Simulation summary

Calculations on Th<sub>3</sub>Pt<sub>2</sub>Cl<sub>2</sub> [P-3m1] with r2SCAN+rVV10 yield a magnetic moment per atom of 0.00 μB per atom.